Calculated properties

ZnInGaO4 [R3m], tungsten at the zinc position (W_Zn), ordered host, 1×10²⁰ defects per cm³ in charge state +4, excluding free-carrier scattering
functional: PBEsol (partly with r2SCAN force constants) + T-matrix and Boltzmann transport
remark: the same calculation in r2SCAN missed its lab check on dopants that give free carriers; the real, disordered material conducts heat much less well
avg. phonon-defect scattering rate (ΔM only, f = 1.5 THz): 4.4 ns⁻¹

Si, tungsten at a substitutional site (W_Si), charge state -1, 1 unpaired electron, free-carrier scattering neglected, defect concentration 1 × 10²⁰ cm⁻³
functional: HSE06 (partly with r2SCAN force constants) + T-matrix and Boltzmann transport
remark: the same calculation in r2SCAN missed its lab check on dopants that give free carriers; leaves out scattering by the defect's spin or reorientation; from a small supercell, whose images affect the defect strongly; the force constants are rough
avg. phonon-defect scattering rate (ΔM only, f = 1 THz): 1.1 ns⁻¹
avg. phonon-defect scattering rate (ΔM only, f = 1.5 THz): 9.3 ns⁻¹
avg. phonon-defect scattering rate (ΔM only, f = 2 THz): 94 ns⁻¹
avg. phonon-defect scattering rate (ΔM only, f = 3 THz): 180 ns⁻¹
avg. phonon-defect scattering rate (ΔM only, f = 4 THz): 77 ns⁻¹
avg. phonon-defect scattering rate (ΔM only, f = 6 THz): 72 ns⁻¹